Simulation summary

ωB97X-D3(BJ) gives the homogeneous gas reaction VOCl$_{3}$ + N$_{2}$H$_{4}$ → V(NH$_{2}$NH)(OH)Cl$_{3}$ (addition route) a Hirshfeld charge on V in the product of 0.38 e. LAK on r²SCAN geometries predicts that an O atom (bonded to 3 Zn; 2.78 Å from the defect) at interstitial H (charge -1; as a hydroxyl; nearest metals In at 2.6 Å, In at 2.6 Å, Zn at 2.7 Å, Zn at 2.8 Å and Zn at 3.0 Å) in amorphous In-Ga-Zn oxide (In:Ga:Zn = 2:1:2) (remark: such values missed their lab check; a learned potential made the glass; it may ionize in a larger cell; metals trap two of the electrons, and in HSE06 such forms are almost never as stable as charge +1; includes a lasting rearrangement of the glass) has a ¹⁷O quadrupolar coupling constant C_Q of 2.81 MHz. r²SCAN+rVV10 predicts that the band of the bend of CH bonded to two C and Hf (the 5th highest in wavenumber of 5 such; 3 modes per cell) at the reacting site before the step O-Hf(C5H5)(NMe2)2* → O-HfH(C5H5)(NMe2)* + MeN=CH2 (earlier: HfCp(NMe2)3 binds at O-H and loses NMe2 as HNMe2) on SiO$_{2}$(101) (α-cristobalite, 4.9 single silanols/nm²) (1.6 nm² surface cell) (remark: not checked against measurements) has an I$_{IR}$ per cell (E ⊥ surface) of 41 km/mol. RPBE gives an ordered alloy formed by replacing 1 out of every 8 Ga atoms with Al in GaAs (space group F-43m) (charge-neutral Ga$_{7}$AlAs$_{8}$ cell with F-43m symmetry, under [111] uniaxial tensile stress, remaining stresses zero) a true stress in tension at 14.2% strain of 9.79 GPa, a true stress in tension at 15% strain of 9.74 GPa, a true stress in tension at 16.2% strain of 9.52 GPa and a true stress in tension at 17.5% strain of 8.88 GPa. HSE06 on r²SCAN geometries predicts that an O atom (bonded to 3 In and 2 Ga; 3.95 Å from the defect) at interstitial H (charge -1; as a hydroxyl; nearest metals Zn at 2.4 Å, Zn at 2.5 Å, In at 2.6 Å, Zn at 3.0 Å and Ga at 3.4 Å) in amorphous InGaZnO4 (remark: such values missed their lab check; a learned potential made the glass; metals trap two of the electrons, and in HSE06 such forms are almost never as stable as charge +1; the sign means little, as η is near 1) has a ¹⁷O quadrupolar coupling constant C_Q of 2.78 MHz. RPBE//rev-vdW-DF2 predicts that the decomposition of *RuH$_{2}$(PF$_{3}$)$_{4}$ to *RuH$_{2}$(PF$_{3}$)$_{3}$ and *PF$_{3}$ on CO-modified Ru(0001) (CO coverage 5.7 nm⁻²) (supercell area of 1.59 nm²) (remark: this method puts whole depositions too far uphill; it may split as it lands) has a ΔE$_{r}$ (each adsorbed species calculated separately) of -2.17 eV. rev-vdW-DF2 predicts that the reaction MoBr* → Mo* + Br* on Mo/N-terminated β-Mo2N(001) has a TS Mo···Br distance (bond cleavage) of 3.20 Å, a TS imaginary mode frequency with a frozen slab (absolute value) of 52 1/cm, a net QTAIM charge on the adsorbate in the transition state of -0.47 e and a ZPE correction to the forward barrier of -0.01 eV. r²SCAN+rVV10 on rev-vdW-DF2 geometries gives an ordered monolayer of the phosphonic acid C11H25O4P (R-PO(OH)2 → RPO3H* + ½ H2, R = 11-hydroxyundecyl) on pristine (110) facet of Mo (remark: this kind of calculation missed its lab check) an energetically most favorable coverage on a per-molecule basis (out of 3.58, 4.09 and 4.77) of 4.77 molecules/nm².